Calculated properties

r2SCAN meta-GGA predicts that glassy Al0.82Zr0.18O0.914N0.45 (remark: a learned potential made the glass) has a static k value of 12.3.
r2SCAN with HSE06's shift gives glassy Ge33S67 (remark: a learned potential made the glass; this method failed a lab check: Tauc gap, between like materials) a theoretical Tauc gap of 2.24 eV.